{"compound": "C", "space_group": "Fd-3m", "system": "Cd on C's site, charge +1, spin 3/2, about Td symmetry, nucleus: C with 4 C at 1.49 to 1.56 Å, 1.49 Å from the atom with the most spin, mean of 12 alike", "method": "HSE06", "principal ¹³C hyperfine coupling constant of smallest magnitude [MHz]": -4.14, "middle principal component of the carbon-13 HFC tensor (ordered by magnitude) [MHz]": -6.04, "¹³C hyperfine tensor eigenvalue with the largest absolute value [MHz]": -6.95, "core-polarization correction to the ¹³C Fermi-contact hyperfine coupling [MHz]": -0.03}
{"compound": "4H-carborundum", "space_group": "P6_3mc, no. 186", "system": "magnesium substitutional on silicon next to a boron substitutional on carbon (Mg(Si)–B(C)), 4H polytype, charge 0, spin 1/2, on the hexagonal site of Si and the quasi-cubic site of C, about C1 symmetry, nucleus: C with 3 Si at 1.83 to 1.85 Å and 1 Mg at 2.07 Å, 3.43 Å from the atom with the most spin", "method": "HSE06", "remark": "this charge is never the stable one", "principal ¹³C hyperfine coupling constant of smallest magnitude [MHz]": 1.54, "middle principal component of the carbon-13 HFC tensor (ordered by magnitude) [MHz]": 2.00, "¹³C hyperfine tensor eigenvalue with the largest absolute value [MHz]": 34.4, "core-polarization correction to the ¹³C Fermi-contact hyperfine coupling [MHz]": -12.6}